First-principles data

AgMgZn2 (I-4m2) was studied in PBEsol, where its Debye characteristic temperature from elastic data equals 226.1 K.